Calculated properties

Crystal  Space group  Case  Method  Computed VBM–CBM gap [eV]
ordered PdIn$_{0.75}$Al$_{0.25}$  P4/mmm, No. 123  (110) surface plane, 8.9 Å thick  HSE06 hybrid DFT  0.00